TM gives Sc₄FeRuPd₂ intermetallic (space group P4/mmm) (remark: doubtful: it includes the strain energy of another functional's geometry) a mixing energy relative to Sc₂RuPd and Sc₂FePd in the P4/mmm structure of 7.028 meV/atom.